Computed values

formula & space group & case & functional & remark & result \\
\hline
SnGeSi$_8$C$_2$ & Cm, #8 & - & r2SCAN meta-GGA & - & energy of formation 0.4 eV per atom \\
BaAuSn & P6$_3$/mmc, #194 & (11$\bar{2}$0) in-plane biaxial strain of +1.5%, no out-of-plane cell relaxation & r2SCAN meta-GGA & - & density of states within about 0.2 eV of the Fermi level 0.982 states/eV per atom; energy relative to the unstrained cell 4.127 meV/atom; mean in-plane stress, positive in tension 1.305 GPa \\
Ta$_2$WMo$_2$ & I4mm, #107 & - & mBEEF & - & density of states within about 0.2 eV of the Fermi level 0.500 states/eV per atom \\
MgCd$_3$S$_2$Se$_2$ & Fmm2, #42 & - & DFT-LDA & doubtful: it includes the strain energy of another functional's geometry & energy of formation -0.8 eV per atom \\